Calculated properties

- amorphous indium gallium zinc oxide with an atomic ratio of In:Ga:Zn = 2:1:1, Zn atom (bonded to 5 O; to 4 O without the defect; 3.60 Å from the defect) at an O vacancy holding one H (charge -1; as H on metal; the missing O was bonded to 3 In and 1 Zn; nearest metals In at 2.0 Å, In at 2.1 Å, Zn at 2.3 Å, In at 2.5 Å and Zn at 3.3 Å): DFT-r2SCAN (remark: not checked against measurements; a learned potential made the glass; it may ionize in a larger cell; metals trap two of the electrons, and in HSE06 such forms are almost never as stable as charge +1; includes a lasting rearrangement of the glass; without the cell's charged background, about 0.2 eV higher per unit of positive charge; with the core hole its sign may differ) initial-state Zn 1s core-level binding energy shift relative to the Zn average in the defect-free film -0.01 eV, initial-state contribution to the Zn 1s binding energy shift, referenced to the same atom with no defect present -0.18 eV
- amorphous In-Ga-Zn oxide (In:Ga:Zn = 2:1:2), Zn atom (bonded to 4 O; 3.62 Å from the defect) at an O vacancy holding two H (charge 0; as two H on metals; the missing O was bonded to 3 In and 1 Ga; nearest metals Ga at 1.9 Å, In at 2.3 Å, In at 2.6 Å, In at 2.6 Å and Ga at 3.3 Å): DFT-r2SCAN (remark: not checked against measurements; a learned potential made the glass; with the core hole its sign may differ) initial-state Zn 1s core-level binding energy shift relative to the Zn average in the defect-free film 0.18 eV, initial-state contribution to the Zn 1s binding energy shift, referenced to the same atom with no defect present -0.16 eV
- amorphous indium gallium zinc oxide with an atomic ratio of In:Ga:Zn = 5:1:6, Zn atom (bonded to 4 O; 3.33 Å from the defect) at an O vacancy holding two H (charge +2; as one H on metal and a hydroxyl; the missing O was bonded to 1 In, 1 Ga and 1 Zn; nearest metals Zn at 1.7 Å, Ga at 2.0 Å, In at 2.8 Å, Zn at 3.3 Å and Zn at 3.3 Å): DFT-r2SCAN (remark: not checked against measurements; a learned potential made the glass; without the cell's charged background, about 0.2 eV higher per unit of positive charge; with the core hole its sign may differ) initial-state Zn 1s core-level binding energy shift relative to the Zn average in the defect-free film -0.14 eV, initial-state contribution to the Zn 1s binding energy shift, referenced to the same atom with no defect present -0.25 eV
- amorphous indium gallium zinc oxide with an atomic ratio of In:Ga:Zn = 1:3:6, Zn atom (bonded to 4 O; to 5 O without the defect; 3.62 Å from the defect) at an O vacancy holding two H (charge +2; as one H on metal and a hydroxyl; the missing O was bonded to 1 In, 1 Ga and 2 Zn; nearest metals Ga at 1.9 Å, Zn at 2.0 Å, Zn at 2.2 Å, In at 3.1 Å and Ga at 3.5 Å): DFT-r2SCAN (remark: not checked against measurements; a learned potential made the glass; without the cell's charged background, about 0.2 eV higher per unit of positive charge; with the core hole its sign may differ) initial-state Zn 1s core-level binding energy shift relative to the Zn average in the defect-free film 0.28 eV, initial-state contribution to the Zn 1s binding energy shift, referenced to the same atom with no defect present 0.18 eV